Crystal  Space group  Case  Theory  Remark  Result
SnS2  I4/mmm  -  LDA  -  lowest zone-centre optic mode frequency (negative when imaginary) 23.61 cm-1
ordered SnS₀.₂₅Se₀.₂₅Te₀.₅  Pm, #6  -  r²SCAN+rVV10  -  lowest zone-centre optic mode frequency (negative when imaginary) 29.34 cm-1
Mg₂CaBN₃  P6₃/mmc, #194  -  HSE12  -  lowest zone-centre optic mode frequency (negative when imaginary) 48.81 cm-1
HfNi2Si2  I4/mmm  -  GGA-PBEsol  -  lowest zone-centre optic mode frequency (negative when imaginary) 139.9 cm-1
Cu2CdSnS2Se2  C2  +0.75% biaxial strain in the (001) plane  PET-OMAD-S (machine-learned potential)  -  lowest zone-centre optic mode frequency (negative when imaginary) 51.39 cm-1
CrB4  Immm  +0.8% uniaxial strain along [100]  HSE  -  lowest zone-centre optic mode frequency (negative when imaginary) 375.3 cm-1
NbMo  Cmm2, #35  -  GGA-PBEsol  -  lowest zone-centre optic mode frequency (negative when imaginary) 68.08 cm-1; λep 0.328; mean free path of electrons at 300 K 12.07 nm
Pt₂CuAl  P4mm, #99  -  GGA-PBEsol  -  lowest zone-centre optic mode frequency (negative when imaginary) 89.34 cm-1
RbClF₂  R-3m, #166  on the lattice of CsClF2  GGA-PBEsol  -  lowest zone-centre optic mode frequency (negative when imaginary) 49.40 cm-1; mean clamped-ion dielectric constant 1.926; long-wavelength refractive index n∞ averaged over polarisation directions 1.388; refractive index difference ne − no 0.212
AuSn₂  Pnnm, #58  +4.5% biaxial strain in the (010) plane  BEEF-vdW  doubtful: it relaxed to a cell whose proportions differ from the given one's by over 8%  lowest zone-centre optic mode frequency (negative when imaginary) 30.80 cm-1
RbAu₂PSe₄  I222, #23  at 1.5 GPa  GGA-PBEsol  -  lowest zone-centre optic mode frequency (negative when imaginary) 10.64 cm-1
Co2SbAsSe2  P21  on the lattice of Co2SbAsS2  PET-MAD-S 1.6 (machine-learned potential)  -  lowest zone-centre optic mode frequency (negative when imaginary) 116.4 cm-1
VMn₃Ge₂C₂  P3m1, #156  -  r²SCAN  -  lowest zone-centre optic mode frequency (negative when imaginary) 105.5 cm-1
chalcopyrite ZnSnAs2  I-42d  -0.5% biaxial strain in the (001) plane  PET-MAD-S 1.6 (machine-learned potential)  -  lowest zone-centre optic mode frequency (negative when imaginary) 71.53 cm-1
Y₃Au₂In  P4/mmm, #123  -2% biaxial strain in the (100) plane  r²SCAN  -  lowest zone-centre optic mode frequency (negative when imaginary) 44.08 cm-1
Zn3Ga3Te2SeI3  P31m  -  HSE06+D3  -  lowest zone-centre optic mode frequency (negative when imaginary) 46.61 cm-1